Calculated properties

compound, space group, case, functional, remark, result, experiment
Mn2Fe, "I4/mmm, #139", (110) surface, DFT (r2SCAN), -, E_surf 1.83 J/m^2, -
Li3Ag3Sn, "P6_3/m, #176", (0001) surface, r²SCAN+rVV10, -, E_surf 0.89 J/m^2, -
Mn3(PO4)2 (manganese(II) phosphate), "P2_1/c, #14", -, r²SCAN+rVV10, -, calculated band gap E_g 3.03 eV, -
Zr3SiO, "Cmcm, #63", (131) surface, DFT-PBEsol, -, E_surf 1.90 J/m^2, -
ZnMnF6, "R-3, #148", -, hybrid DFT (HSE06), the magnetic order is undecided, net magnetization 0.38 μB per atom, "saturation moment per atom 0.359 μB (LiSbF6 type, 4.2 K, magnetization vs 1/H)"
Ba24Sr7PbO32, R3m, -, r²SCAN0, -, calculated band gap E_g 4.35 eV, -
Sr2Bi2Se5, "P-3m1, #164", -, r²SCAN+rVV10, -, net magnetization 0.00 μB per atom, -
CdSb2O6, "P-31m, #162", -, hybrid DFT (HSE06), or more, min[E_CB2(k) − E_CB1(k)] for k near the CBM (HSE06) 3 eV, -